Computed values

| Compound | Symmetry | Theory | Remark | Result | experiment |
|---|---|---|---|---|---|
| BaCr2O4 | Pmmn | Boltzmann equation in the hybrid HSE06 | without scattering by spins | max-to-min anisotropy ratio of the phonon thermal conductivity at 300 K from HSE06 BTE calculations 2.59; lattice contribution to the thermal conductivity at 300 K, minimized over direction (Boltzmann equation, HSE06 hybrid functional) 7.86 W m⁻¹ K⁻¹; average lattice thermal conductivity at 300 K (HSE06) 15.73 W m⁻¹ K⁻¹ | - |
| rhombohedral NiCsAsO4 | R-3 | Boltzmann equation in the hybrid HSE06 | without scattering by spins | max-to-min anisotropy ratio of the phonon thermal conductivity at 300 K from HSE06 BTE calculations 3.76; lattice contribution to the thermal conductivity at 300 K, minimized over direction (Boltzmann equation, HSE06 hybrid functional) 1.14 W m⁻¹ K⁻¹; average lattice thermal conductivity at 300 K (HSE06) 3.24 W m⁻¹ K⁻¹ | - |
| rhombohedral GdLaO2 | R-3m | Boltzmann equation in the hybrid HSE06 | without scattering by electrons or spins, k-mesh untested; metallic, and in good metals electrons carry most of the heat; the lattice part leaves out scattering by electrons, so may be too high | max-to-min anisotropy ratio of the phonon thermal conductivity at 300 K from HSE06 BTE calculations 1.66; lattice contribution to the thermal conductivity at 300 K, minimized over direction (Boltzmann equation, HSE06 hybrid functional) 17.93 W m⁻¹ K⁻¹; average lattice thermal conductivity at 300 K (HSE06) 25.83 W m⁻¹ K⁻¹ | - |
| tetragonal VHgLiO4 | P-421m | Boltzmann equation in the hybrid HSE06+D3 | - | max-to-min anisotropy ratio of the phonon thermal conductivity at 300 K from HSE06 BTE calculations 3.55; off-diagonal share of the lattice thermal conductivity at 300 K in an HSE06 BTE calculation 12.85 %; mean relative phonon linewidth at 300 K (BTE, HSE06) 3.15 %; lattice contribution to the thermal conductivity at 300 K, minimized over direction (Boltzmann equation, HSE06 hybrid functional) 1.17 W m⁻¹ K⁻¹; mean phonon thermal conductivity at 300 K from Boltzmann transport with the HSE06 hybrid functional 3.17 W m⁻¹ K⁻¹; average lattice thermal conductivity at 300 K for a grain size of 50 nm (HSE06) 2.4 W m⁻¹ K⁻¹ | - |
| trigonal Zn4MgO5 | P3m1 | Boltzmann equation in the hybrid HSE06 | - | max-to-min anisotropy ratio of the phonon thermal conductivity at 300 K from HSE06 BTE calculations 1.86; lattice contribution to the thermal conductivity at 300 K, minimized over direction (Boltzmann equation, HSE06 hybrid functional) 21.92 W m⁻¹ K⁻¹; mean relative phonon linewidth at 300 K (BTE, HSE06) 0.88 %; average lattice thermal conductivity at 300 K (HSE06) 34.5 W m⁻¹ K⁻¹ | - |
| In2SnTe | I-42d | Boltzmann equation in the hybrid HSE06 | k-mesh untested | max-to-min anisotropy ratio of the phonon thermal conductivity at 300 K from HSE06 BTE calculations 1.10; lattice contribution to the thermal conductivity at 300 K, minimized over direction (Boltzmann equation, HSE06 hybrid functional) 3.76 W m⁻¹ K⁻¹; mean phonon thermal conductivity at 300 K from Boltzmann transport with the HSE06 hybrid functional 4.01 W m⁻¹ K⁻¹; average lattice thermal conductivity at 300 K for a grain size of 20 nm (HSE06) 1.17 W m⁻¹ K⁻¹ | - |
| monoclinic CrMnF5 | C2/c | Boltzmann equation in the hybrid HSE06 | without scattering by spins | max-to-min anisotropy ratio of the phonon thermal conductivity at 300 K from HSE06 BTE calculations 2.23; lattice contribution to the thermal conductivity at 300 K, minimized over direction (Boltzmann equation, HSE06 hybrid functional) 1.42 W m⁻¹ K⁻¹; average lattice thermal conductivity at 300 K (HSE06) 2.2 W m⁻¹ K⁻¹ | - |
| orthorhombic Y4C2F | Imma | Boltzmann equation in the hybrid HSE06 | without scattering by electrons; metallic, and in good metals electrons carry most of the heat; the lattice part leaves out scattering by electrons, so may be too high | max-to-min anisotropy ratio of the phonon thermal conductivity at 300 K from HSE06 BTE calculations 1.16; lattice contribution to the thermal conductivity at 300 K, minimized over direction (Boltzmann equation, HSE06 hybrid functional) 1.52 W m⁻¹ K⁻¹; average lattice thermal conductivity at 300 K (HSE06) 1.64 W m⁻¹ K⁻¹ | - |
| spinel Ga2MnO4 | - | Boltzmann equation in the hybrid HSE06 | without scattering by spins | max-to-min anisotropy ratio of the phonon thermal conductivity at 300 K from HSE06 BTE calculations 1.00; lattice contribution to the thermal conductivity at 300 K, minimized over direction (Boltzmann equation, HSE06 hybrid functional) 16.38 W m⁻¹ K⁻¹; average lattice thermal conductivity at 300 K (HSE06) 16.38 W m⁻¹ K⁻¹ | - |
| Mg2GaCr3S8 | R-3m | Boltzmann equation in the hybrid HSE06 | without scattering by spins | max-to-min anisotropy ratio of the phonon thermal conductivity at 300 K from HSE06 BTE calculations 1.07; lattice contribution to the thermal conductivity at 300 K, minimized over direction (Boltzmann equation, HSE06 hybrid functional) 10.67 W m⁻¹ K⁻¹; average lattice thermal conductivity at 300 K (HSE06) 11.2 W m⁻¹ K⁻¹ | - |
| cubic Ag3Ge5P6 | I-43m | Boltzmann equation in the hybrid HSE06 | - | max-to-min anisotropy ratio of the phonon thermal conductivity at 300 K from HSE06 BTE calculations 1.00; lattice contribution to the thermal conductivity at 300 K, minimized over direction (Boltzmann equation, HSE06 hybrid functional) 0.73 W m⁻¹ K⁻¹; HSE06 average phonon linewidth-to-frequency ratio at 300 K 5.8 %; mean phonon thermal conductivity at 300 K from Boltzmann transport with the HSE06 hybrid functional 0.73 W m⁻¹ K⁻¹ | thermal conductivity 1.2 W/(m K) (300 K, lattice part, approximate value) |
| rhombohedral NiGeO3 | R-3 | Boltzmann equation in the hybrid HSE06 | without scattering by spins | max-to-min anisotropy ratio of the phonon thermal conductivity at 300 K from HSE06 BTE calculations 1.13; smallest eigenvalue of the HSE06 κl tensor at 300 K 15.6 W m⁻¹ K⁻¹; mean phonon thermal conductivity at 300 K from Boltzmann transport with the HSE06 hybrid functional 16.94 W m⁻¹ K⁻¹ | - |
| triclinic Ta2Cu3O8 | P-1 | Boltzmann equation in the hybrid HSE06 | without scattering by spins | max-to-min anisotropy ratio of the phonon thermal conductivity at 300 K from HSE06 BTE calculations 2.53; lattice contribution to the thermal conductivity at 300 K, minimized over direction (Boltzmann equation, HSE06 hybrid functional) 3.60 W m⁻¹ K⁻¹; average lattice thermal conductivity at 300 K (HSE06) 6.9 W m⁻¹ K⁻¹ | - |
| monoclinic VBa2Cl6 | P21/c | Boltzmann equation in the hybrid HSE06 | without scattering by spins | max-to-min anisotropy ratio of the phonon thermal conductivity at 300 K from HSE06 BTE calculations 1.33; lattice contribution to the thermal conductivity at 300 K, minimized over direction (Boltzmann equation, HSE06 hybrid functional) 0.65 W m⁻¹ K⁻¹; average lattice thermal conductivity at 300 K (HSE06) 0.79 W m⁻¹ K⁻¹ | - |
| tetragonal VTaO4 | I41md | Boltzmann equation in the hybrid HSE06 | without scattering by spins | max-to-min anisotropy ratio of the phonon thermal conductivity at 300 K from HSE06 BTE calculations 1.05; lattice contribution to the thermal conductivity at 300 K, minimized over direction (Boltzmann equation, HSE06 hybrid functional) 12.22 W m⁻¹ K⁻¹; average lattice thermal conductivity at 300 K (HSE06) 12.66 W m⁻¹ K⁻¹ | - |
| tetragonal Ga2FeSe4 | P-42m | Boltzmann equation in the hybrid HSE06 | without scattering by spins | max-to-min anisotropy ratio of the phonon thermal conductivity at 300 K from HSE06 BTE calculations 1.43; lattice contribution to the thermal conductivity at 300 K, minimized over direction (Boltzmann equation, HSE06 hybrid functional) 8.60 W m⁻¹ K⁻¹; average lattice thermal conductivity at 300 K (HSE06) 11.06 W m⁻¹ K⁻¹ | - |
| orthorhombic MgCuO2 | Cmme | Boltzmann equation in the hybrid HSE06 | without scattering by spins | max-to-min anisotropy ratio of the phonon thermal conductivity at 300 K from HSE06 BTE calculations 1.10; lattice contribution to the thermal conductivity at 300 K, minimized over direction (Boltzmann equation, HSE06 hybrid functional) 16.88 W m⁻¹ K⁻¹; average lattice thermal conductivity at 300 K (HSE06) 17.5 W m⁻¹ K⁻¹ | - |
| trigonal Ge2Te3 | P-31m | Boltzmann equation in the hybrid HSE06+D3 | without scattering by electrons | max-to-min anisotropy ratio of the phonon thermal conductivity at 300 K from HSE06 BTE calculations 1.40; lattice contribution to the thermal conductivity at 300 K, minimized over direction (Boltzmann equation, HSE06 hybrid functional) 1.53 W m⁻¹ K⁻¹; average lattice thermal conductivity at 300 K (HSE06) 1.93 W m⁻¹ K⁻¹ | - |
| orthorhombic AuY2Te | Cmcm | Boltzmann equation in the hybrid HSE06 | without scattering by electrons; metallic, and in good metals electrons carry most of the heat; the lattice part leaves out scattering by electrons, so may be too high | max-to-min anisotropy ratio of the phonon thermal conductivity at 300 K from HSE06 BTE calculations 3.25; lattice contribution to the thermal conductivity at 300 K, minimized over direction (Boltzmann equation, HSE06 hybrid functional) 1.79 W m⁻¹ K⁻¹; average lattice thermal conductivity at 300 K (HSE06) 4 W m⁻¹ K⁻¹ | - |
| Gd3InO6 | R-3 | Boltzmann equation in the hybrid HSE06 | without scattering by spins | max-to-min anisotropy ratio of the phonon thermal conductivity at 300 K from HSE06 BTE calculations 1.12; smallest eigenvalue of the HSE06 κl tensor at 300 K 9.40 W m⁻¹ K⁻¹; mean phonon thermal conductivity at 300 K from Boltzmann transport with the HSE06 hybrid functional 10.19 W m⁻¹ K⁻¹ | - |
| CuCrTeO6 | P42nm | Boltzmann equation in the hybrid HSE06 | without scattering by spins | max-to-min anisotropy ratio of the phonon thermal conductivity at 300 K from HSE06 BTE calculations 1.26; lattice contribution to the thermal conductivity at 300 K, minimized over direction (Boltzmann equation, HSE06 hybrid functional) 26.82 W m⁻¹ K⁻¹; average lattice thermal conductivity at 300 K (HSE06) 29.16 W m⁻¹ K⁻¹ | - |
| SrFeN2 | P-1 | Boltzmann equation in the hybrid HSE06 | without scattering by spins | max-to-min anisotropy ratio of the phonon thermal conductivity at 300 K from HSE06 BTE calculations 1.45; lattice contribution to the thermal conductivity at 300 K, minimized over direction (Boltzmann equation, HSE06 hybrid functional) 2.20 W m⁻¹ K⁻¹; mean phonon thermal conductivity at 300 K from Boltzmann transport with the HSE06 hybrid functional 2.72 W m⁻¹ K⁻¹; average lattice thermal conductivity at 300 K for a grain size of 50 nm (HSE06) 1.9 W m⁻¹ K⁻¹ | - |
| rhombohedral LaCr3B4O12 | R32 | Boltzmann equation in the hybrid HSE06 | without scattering by spins | max-to-min anisotropy ratio of the phonon thermal conductivity at 300 K from HSE06 BTE calculations 1.03; lattice contribution to the thermal conductivity at 300 K, minimized over direction (Boltzmann equation, HSE06 hybrid functional) 8.82 W m⁻¹ K⁻¹; mean phonon thermal conductivity at 300 K from Boltzmann transport with the HSE06 hybrid functional 8.90 W m⁻¹ K⁻¹ | - |
| triclinic V2CuO6 | P-1 | Boltzmann equation in the hybrid HSE06 | without scattering by spins | max-to-min anisotropy ratio of the phonon thermal conductivity at 300 K from HSE06 BTE calculations 2.48; lattice contribution to the thermal conductivity at 300 K, minimized over direction (Boltzmann equation, HSE06 hybrid functional) 2.33 W m⁻¹ K⁻¹; average lattice thermal conductivity at 300 K (HSE06) 4.12 W m⁻¹ K⁻¹ | - |